Crystal; Symmetry; Theory; Maximum polar-mode LO frequency ω_LO [cm⁻¹]
KPrPdO3 (potassium praseodymium palladium oxide); C2/m; r²SCAN; 711